wurtzite cadmium sulfide [P6_3mc, #186]
functional: r2SCAN meta-GGA
remark: the highest polar mode's
Γ-point TO mode frequency: 231 cm^-1
measured: zone-centre TO phonon 240 cm⁻¹

ilmenite-type cobalt titanate
functional: BLYP
remark: the highest polar mode's
Γ-point TO mode frequency: 620 cm^-1

inverse spinel nickel ferrite [Imma, #74]
functional: HSE06+D3
remark: D3 may have made this false; the highest polar mode's
Γ-point TO mode frequency: 707 cm^-1

rock-salt SrO [Fm-3m]
functional: r2SCAN0
Γ-point TO mode frequency: 224 cm^-1
measured: zone-centre TO phonon 231 cm⁻¹

zinc-blende AlAs [F-43m]
functional: r2SCAN+rVV10
Γ-point TO mode frequency: 360 cm^-1
measured: zone-centre TO phonon 361 cm⁻¹

RbClO3 [R3m]
functional: HSE06 hybrid DFT
remark: the highest polar mode's
Γ-point TO mode frequency: 1002 cm^-1

fluorite cadmium fluoride [Fm-3m, #225]
functional: LAK
Γ-point TO mode frequency: 230 cm^-1
measured: zone-centre TO phonon 206 cm⁻¹ (fluorite, 298 K)

hausmannite (manganese(II,III) oxide)
functional: BLYP
remark: the highest polar mode's
Γ-point TO mode frequency: 549 cm^-1

perovskite neodymium gallate
functional: r2SCAN meta-GGA
remark: the highest polar mode's
Γ-point TO mode frequency: 597 cm^-1

K3SbS4 (potassium thioantimonate) [Cmc2_1, #36]
functional: r2SCAN+D4
remark: the highest polar mode's
Γ-point TO mode frequency: 375 cm^-1

3C-aluminum nitride
functional: rVV10
Γ-point TO mode frequency: 631 cm^-1
measured: zone-centre TO phonon 655 cm⁻¹ (zincblende)

cubic perovskite potassium magnesium fluoride
functional: revPBE+D3
remark: the highest polar mode's
Γ-point TO mode frequency: 437 cm^-1

scheelite strontium tungstate [I4_1/a, #88]
functional: revPBE+D3
remark: the highest polar mode's
Γ-point TO mode frequency: 787 cm^-1

ZB indium phosphide
functional: GGA-PBEsol
Γ-point TO mode frequency: 296 cm^-1
measured: zone-centre TO phonon 307 cm⁻¹ (300 K)

zinc-blende gallium antimonide
functional: vdW-DF3-opt2
Γ-point TO mode frequency: 213 cm^-1
measured: zone-centre TO phonon 231 cm⁻¹ (zincblende, 4 K)

calomel (mercurous chloride)
functional: DFT-LDA
remark: the highest polar mode's
Γ-point TO mode frequency: 231 cm^-1